Pt3Ni7 (space group Pmm2), (1 1 0)-oriented surface, 4.2 Å film | HISS (remark: doubtful: the cells may be in different spin or electronic states, so their differences needn't come from the stated change) | average DOS within approximately ±0.2 eV of the Fermi level 0.260 states/eV per atom | spin polarization near EF -30.95 % | maximum local spin moment 1.477 Bohr magnetons
TaNb9 (space group P4/mmm), (110) surface, 6.9 Å film | DFT-PBEsol | work function φ 4.73 eV
Nb4W5Mo (space group P4/mmm) | DFT-PBEsol (remark: without LO-TO splitting) | top zone-centre optical mode 268 cm⁻¹
SmTl3 (space group Pm-3m), (111) surface, 5.5 Å film | DFT-PBEsol | magnetization M 1.55 μB per atom
KNaLaNbO5 (space group P4/nmm), (1 0 0)-oriented surface, 5.8 Å film | r2SCAN+rVV10 | surface energy 1.02 J/m2
VMoPt4Si6 (space group Pm), neutral vacancy on the Si sublattice (site 1 of 6), 24-atom cell, from the pure elements | MACE-MPA-0 (machine-learned potential) | E_form 1.89 eV
IrPt7 (space group Fm-3m), neutral vacancy on the Pt sublattice (next to 2 Ir and 10 Pt), 32-atom cell | HISS | average DOS within approximately ±0.4 eV of the Fermi level 0.969 states/eV per atom
SrAg2GaGe (space group I4mm) | DFT-r2SCAN | average DOS within approximately ±0.4 eV of the Fermi level 0.380 states/eV per atom
BaPtTeO6 (space group P312), (11-20)-oriented surface, 5.3 Å film | HISS (remark: doubtful: the cells may differ in a second way, such as a distortion that only some of them made, so their differences needn't come from the stated change) | ionization potential 7.68 eV
Ni3Ti-type ZrPd3 | v2-sregTM | average DOS within approximately ±0.4 eV of the Fermi level 0.201 states/eV per atom
Ta3Nb2Au (space group Cmmm) | DFT-HSE06 | ΔHf -0.07 eV atom⁻¹
ordered Hg0.25Zn0.75Se0.5Te0.5 (space group P3m1), Sb-on-Se substitution (next to 4 Zn), 1 in 8 | r2SCAN+rVV10 | substitution energy 1.93 eV
V3S2 (space group I4/mmm), sheet, 1 layer | MS-B86bl (remark: doubtful: it includes the strain energy of another functional's geometry) | ΔHf -0.70 eV atom⁻¹
Ba2Si (space group Pnma), As substituting for Si, 1 in 8 | r2SCAN+SOC | theoretical largest gap near EF 0.221 eV | theoretical HOMO-LUMO energy gap ΔEHL 0.000 eV
Hf3Pt2NiAl3 (space group P-62m), (10-10)-oriented surface, 18.3 Å film | DFT-HSE06 (remark: doubtful: it includes the strain energy of another functional's geometry) | surface energy 2.25 J/m2
KGeVCl6 (space group P312), (11-20) surface, 6.5 Å film | DFT-PBEsol | theoretical E_gap 0.68 eV